Q: What does the study of a defect in HSE06 (with r2SCAN's lattice and size correction) give for aluminum-site vanadium in monoclinic Al₃LaO₆ (C2/c, no. 15)?
A: The HSE06 donor charge transition level below the conduction band minimum is 2.57 eV, the defect acceptor charge transition level (CTL) relative to E_V from the HSE06 hybrid functional is 4.91 eV and the HSE06 ionization energy of the deepest defect level, measured from the nearer band edge is 2.57 eV.

Q: What does r2SCAN give for the (131) surface of LaCoGe2 (Cmcm)?
A: The E_ad (intact H₂O, r2SCAN) is -0.77 eV.

Q: What does r2SCAN give for Hf2Ni2Pd (P4/mbm)?
A: The shear modulus is 63 GPa and the tensile modulus is 169 GPa.

Q: What does r2SCAN+rVV10 give for K2LiAlP2 (Ibam)?
A: The shear modulus is 21 GPa and the tensile modulus is 53 GPa.